First-principles data

With r2SCAN+rVV10, we obtain for Cs2NaLi3Bi2 [R3m] a net magnetic moment μ of 0.00 μB per atom.
With DFT (r2SCAN), we obtain for CaTh2Ge2 [P4/mbm] a net magnetic moment μ of 0.00 μB per atom.
With DFT (r2SCAN), we obtain for PdCu6Au5 [P4/mmm] a net magnetic moment μ of 0.00 μB per atom.
Calculations on Zn5O2(PO4)2 [I-42d] with r2SCAN+rVV10 yield a net magnetic moment μ of 0.00 μB per atom.
With DFT (r2SCAN), we obtain for Ni5PtZn2 [I4/mmm] a net magnetic moment μ of 0.35 μB per atom.
Calculations on TaNb3Ir5Ga [P2/m] with DFT (LDA) yield a net magnetic moment μ of 0.00 μB per atom.
With DFT (r2SCAN), we obtain for Li2ZnSnS3 [R3m] a net magnetic moment μ of 0.00 μB per atom.
Calculations on Bi7Cu8Au(P2Se6)8 [C2] with HSE06+D3 yield a net magnetic moment μ of 0.00 μB per atom.
With DFT (r2SCAN), we obtain for orthorhombic NaTaO3 [Pnma] a net magnetic moment μ of 0.00 μB per atom.
With DFT (r2SCAN), we obtain for Sc3Si2 [P63mc] a net magnetic moment μ of 0.00 μB per atom.
With r2SCAN+rVV10, we obtain for BaCdSiSe4 [Fdd2] a net magnetic moment μ of 0.00 μB per atom.
With r2SCAN+U+rVV10, we obtain for FeO(ClO4) [C2/c] a net magnetic moment μ of 0.00 μB per atom.